In2PSb (R3m), on the lattice of In2PAs by GGA-PBE -> mean nearest-neighbour distance 2.568 Å, mean distance d$_{avg}$ of the 4 nearest atoms from the Sb site 2.717 Å
Cu$_{2}$CdSnO$_{4}$ (C2/m), +2% biaxial strain in (001), no Poisson relaxation by GGA-PBEsol -> mean nearest-neighbour distance 1.949 Å
ordered CoGe$_{0.5}$Si$_{0.5}$ (P2$_{1}$), [010]–[001] shear strain: +2.25% by GGA-PBEsol -> mean nearest-neighbour distance 2.318 Å, smallest first-neighbour distance of germanium 2.338 Å, longest Ge–X distance (X = first-shell neighbor) 2.830 Å
ordered HfS$_{0.5}$Se$_{1.5}$, 2D sheet, biaxial in-plane strain ε = +6% by GGA-PBE -> mean nearest-neighbour distance 2.679 Å, thickness t measured between outermost atomic centres 3.052 Å, smallest first-neighbour distance of sulfur 2.603 Å, longest S–X distance (X = first-shell neighbor) 2.606 Å